C11b molybdenum digermanide, (001) face
functional: RPBE
adsorption energy of H by RPBE: 0.03 eV
adsorption energy of OH by RPBE: -0.03 eV
adsorption energy of H less that of OH by RPBE: 0.06 eV

Ga21Ho4Pd10 [C2/m, #12]
functional: DFT (r2SCAN)
density: 9.01 g/cm³
energy above competing phases: -4 meV/atom
states at Fermi level: 0.27 per eV per atom

CuTa24W7 [Fm-3m, #225]
functional: DFT (r2SCAN)
calculated band gap: 0.00 eV

PdSnTm [Pnma, #62], (101) face
functional: RPBE
adsorption energy of whole N2 in RPBE: -0.30 eV

SrPd3P2 [C2/m], (001) surface
functional: RPBE
surface energy: 0.73 J/m²

BFe2GaO5 [Pbam, #55]
functional: r2SCAN+U
formation energy: -2.04 eV per atom

rutile titania, Co at an interstitial site (Co_{i})
functional: DFT (r2SCAN)
volume that one added Co atom takes up: 8.6 Å³
change of the cell's net moment with one Co atom added: 2.01 μB

Zr8ON2 [C2/m], neutral N vacancy, N-rich
functional: DFT (r2SCAN)
formation energy: 4.50 eV